Calculated properties

Task: estimate the DFT-HSE06 result for Si on Al's site in θ-Al2O3 [C2/m] (in its lowest form at each charge) (remark: not checked against measurements).
Answer: E_f(strained) − E_f(unstrained) for q = -1 at EF = E_VBM, hydrostatic ΔV/V0 = -1.5% 75 meV, E_f(strained) − E_f(unstrained) for q = -1 at EF = E_VBM, hydrostatic ΔV/V0 = +1.5% -76 meV, formation energy at -2% (001) biaxial strain relative to the unstrained crystal, charge state -1, Fermi level at the valence band maximum 4 meV, formation energy at +2% (001) biaxial strain relative to the unstrained crystal, charge state -1, Fermi level at the valence band maximum -30 meV, ΔEf (q = -1, EF = E_VBM) at -1% strain under uniaxial stress along [100] 61 meV and ΔEf (q = -1, EF = E_VBM) at +1% strain under uniaxial stress along [100] -62 meV

Q: What does DFT-HSE06 give for Al on Si's site next to a vacancy of O in alpha-quartz SiO2 [P3221] (in its lowest form at each charge) (remark: not checked against measurements)?
A: The E_f(strained) − E_f(unstrained) for q = +1 at EF = E_VBM, hydrostatic ΔV/V0 = -1.5% is 17 meV, the E_f(strained) − E_f(unstrained) for q = +1 at EF = E_VBM, hydrostatic ΔV/V0 = +1.5% is -19 meV, the formation energy at -2% (001) biaxial strain relative to the unstrained crystal, charge state +1, Fermi level at the valence band maximum is 21 meV, the formation energy at +2% (001) biaxial strain relative to the unstrained crystal, charge state +1, Fermi level at the valence band maximum is -58 meV, the formation enthalpy change of the defect in charge state +1 with uniaxial loading along [100] to -1% strain, preferred orientation, Fermi energy at the valence-band edge is 1 meV and the formation enthalpy change of the defect in charge state +1 with uniaxial loading along [100] to +1% strain, preferred orientation, Fermi energy at the valence-band edge is -7 meV.

Q: What does DFT-HSE06 give for Mg on Zr's site next to a vacancy of O in monoclinic ZrO2 [P21/c] (in its lowest form at each charge) (remark: the supercell may bias an open shell's anisotropy; a doubtful electronic state; not checked against measurements)?
A: The E_f(strained) − E_f(unstrained) for q = -1 at EF = E_VBM, hydrostatic ΔV/V0 = -1.5% is -18 meV, the E_f(strained) − E_f(unstrained) for q = -1 at EF = E_VBM, hydrostatic ΔV/V0 = +1.5% is 36 meV, the formation energy at -2% (001) biaxial strain relative to the unstrained crystal, charge state -1, Fermi level at the valence band maximum is 40 meV, the formation energy at +2% (001) biaxial strain relative to the unstrained crystal, charge state -1, Fermi level at the valence band maximum is -42 meV, the ΔEf (q = -1, EF = E_VBM) at -1% strain under uniaxial stress along [100] is 42 meV and the ΔEf (q = -1, EF = E_VBM) at +1% strain under uniaxial stress along [100] is -40 meV.

Task: estimate the DFT-HSE06 result for Tc on Si's site in diamond cubic Si [Fd-3m] (in its lowest form at each charge).
Answer: E_f(strained) − E_f(unstrained) for q = -1 at EF = E_VBM, hydrostatic ΔV/V0 = -1.5% -4 meV, E_f(strained) − E_f(unstrained) for q = -1 at EF = E_VBM, hydrostatic ΔV/V0 = +1.5% 3 meV, formation energy shift for q = -1 at EF = EV under -2% in-plane biaxial strain on (001), energetically preferred orientation -115 meV, formation energy shift for q = -1 at EF = EV under +2% in-plane biaxial strain on (001), energetically preferred orientation -171 meV, formation enthalpy change of the defect in charge state -1 with uniaxial loading along [110] to -1% strain, preferred orientation, Fermi energy at the valence-band edge -77 meV and formation enthalpy change of the defect in charge state -1 with uniaxial loading along [110] to +1% strain, preferred orientation, Fermi energy at the valence-band edge -40 meV

Task: estimate the DFT-HSE06 result for the (V_{Hf}–Hᵢ) defect complex in monoclinic hafnium dioxide [P2₁/c] (global-minimum configuration found for each charge state) (remark: not checked against measurements).
Answer: E_f(strained) − E_f(unstrained) for q = -1 at EF = E_VBM, hydrostatic ΔV/V0 = -1.5% 33 meV, E_f(strained) − E_f(unstrained) for q = -1 at EF = E_VBM, hydrostatic ΔV/V0 = +1.5% -12 meV, formation energy at -2% (001) biaxial strain relative to the unstrained crystal, charge state -1, Fermi level at the valence band maximum 26 meV, formation energy at +2% (001) biaxial strain relative to the unstrained crystal, charge state -1, Fermi level at the valence band maximum -169 meV and ΔEf (q = -1, EF = E_VBM) at +1% strain under uniaxial stress along [100] -65 meV

Q: What does DFT-HSE06 give for the point defect Pt_{Mg} in periclase (magnesia) (global-minimum configuration found for each charge state) (remark: the supercell may bias an open shell's anisotropy; not checked against measurements)?
A: The hydrostatic strain-induced shift in formation energy for charge state q = 0 at ΔV/V = -1.5% is 118 meV, the hydrostatic strain-induced shift in formation energy for charge state q = 0 at ΔV/V = +1.5% is -112 meV, the strain-induced change in formation energy of the defect in charge state 0, most favourable orientation, (001) biaxial strain of -2% is 234 meV, the strain-induced change in formation energy of the defect in charge state 0, most favourable orientation, (001) biaxial strain of +2% is -190 meV, the ΔE_form (-1% strain, uniaxial stress ∥ [110], q = 0, most stable orientation) is 49 meV and the ΔE_form (+1% strain, uniaxial stress ∥ [110], q = 0, most stable orientation) is -50 meV.

Q: What does DFT-PBEsol give for Sn on Ni's site in B2 NiAl [Pm-3m] (remark: not checked against measurements)?
A: The change in defect formation energy at -1.5% volumetric strain under hydrostatic deformation is 244 meV, the change in defect formation energy at +1.5% volumetric strain under hydrostatic deformation is -237 meV, the ΔEf at -2% biaxial strain in the (001) plane is 215 meV, the ΔEf at +2% biaxial strain in the (001) plane is -236 meV, the ΔEf at -1% strain under uniaxial stress along [100] is 30 meV and the ΔEf at +1% strain under uniaxial stress along [100] is -36 meV.

Task: estimate the DFT-HSE06 result for the (Zr_{Al}–Hᵢ) defect complex in wurtzite aluminium nitride (global-minimum configuration found for each charge state) (remark: the pair may not be bound; not checked against measurements).
Answer: E_f(strained) − E_f(unstrained) for q = +2 at EF = E_VBM, hydrostatic ΔV/V0 = -1.5% 211 meV, E_f(strained) − E_f(unstrained) for q = +2 at EF = E_VBM, hydrostatic ΔV/V0 = +1.5% -205 meV, formation energy at -2% (001) biaxial strain relative to the unstrained crystal, charge state +2, Fermi level at the valence band maximum 166 meV, formation energy at +2% (001) biaxial strain relative to the unstrained crystal, charge state +2, Fermi level at the valence band maximum -166 meV, formation enthalpy change of the defect in charge state +2 with uniaxial loading along [100] to -1% strain, preferred orientation, Fermi energy at the valence-band edge 17 meV and formation enthalpy change of the defect in charge state +2 with uniaxial loading along [100] to +1% strain, preferred orientation, Fermi energy at the valence-band edge -30 meV

Task: estimate the DFT-HSE06 result for the point defect Co_{B} in boron nitride (BN) [F4̄3m] (global-minimum configuration found for each charge state) (remark: the spin is unsure; not checked against measurements).
Answer: hydrostatic strain-induced shift in formation energy for charge state q = 0 at ΔV/V = -1.5% 323 meV, hydrostatic strain-induced shift in formation energy for charge state q = 0 at ΔV/V = +1.5% -315 meV, strain-induced change in formation energy of the defect in charge state 0, most favourable orientation, (001) biaxial strain of -2% 571 meV, strain-induced change in formation energy of the defect in charge state 0, most favourable orientation, (001) biaxial strain of +2% -836 meV, ΔE_form (-1% strain, uniaxial stress ∥ [110], q = 0, most stable orientation) 111 meV and ΔE_form (+1% strain, uniaxial stress ∥ [110], q = 0, most stable orientation) -215 meV

Task: estimate the DFT-PBEsol result for Ag on Al's site in L12 Al3Sc [Pm-3m] (remark: not checked against measurements).
Answer: change in defect formation energy at -1.5% volumetric strain under hydrostatic deformation 15 meV, change in defect formation energy at +1.5% volumetric strain under hydrostatic deformation -14 meV, formation energy relative to the unstrained crystal at -2% biaxial strain in the (001) plane, most stable orientation 13 meV, formation energy relative to the unstrained crystal at +2% biaxial strain in the (001) plane, most stable orientation -57 meV, formation enthalpy change with uniaxial loading along [100] to -1% strain, for the preferred defect orientation -8 meV and formation enthalpy change with uniaxial loading along [100] to +1% strain, for the preferred defect orientation -13 meV

Task: estimate the DFT-HSE06 result for vanadium (V, which isn't a vacancy) on Ti's site in anatase TiO2 [I41/amd] (in its lowest form at each charge) (remark: not checked against measurements).
Answer: E_f(strained) − E_f(unstrained) for q = +1 at EF = E_VBM, hydrostatic ΔV/V0 = -1.5% -35 meV, formation energy at -2% (001) biaxial strain relative to the unstrained crystal, charge state +1, Fermi level at the valence band maximum -176 meV and formation enthalpy change of the defect in charge state +1 with uniaxial loading along [100] to -1% strain, preferred orientation, Fermi energy at the valence-band edge -38 meV

Q: What does DFT-HSE06 give for the point defect P_{Ga} in zincblende gallium(III) phosphide [F4̄3m] (global-minimum configuration found for each charge state) (remark: not checked against measurements)?
A: The E_f(strained) − E_f(unstrained) for q = +2 at EF = E_VBM, hydrostatic ΔV/V0 = -1.5% is -18 meV, the E_f(strained) − E_f(unstrained) for q = +2 at EF = E_VBM, hydrostatic ΔV/V0 = +1.5% is 16 meV, the formation energy shift for q = +2 at EF = EV under -2% in-plane biaxial strain on (001), energetically preferred orientation is 128 meV, the formation energy shift for q = +2 at EF = EV under +2% in-plane biaxial strain on (001), energetically preferred orientation is 292 meV, the formation enthalpy change of the defect in charge state +2 with uniaxial loading along [110] to -1% strain, preferred orientation, Fermi energy at the valence-band edge is 113 meV and the formation enthalpy change of the defect in charge state +2 with uniaxial loading along [110] to +1% strain, preferred orientation, Fermi energy at the valence-band edge is 73 meV.